First-principles data

* amorphous Hf51Ti32Al17 oxide: r2SCAN (remark: a learned potential made the glass) zero-frequency dielectric constant 19.8
* amorphous La50Al24Zr20Hf6 oxide: r2SCAN+rVV10 (remark: a learned potential made the glass) gravimetric density 5.658 g cm⁻³, Young's modulus (Y) 93.3 GPa, avg. CN of cations 6.10, average nearest-neighbor bond length 2.283 angstrom, energy of formation from the elements -3.62 eV/atom